Within vdW-DF-C09, CuBa₂La₂O₆ (I4/mmm) is found to have a calculated band gap of 0.00 eV.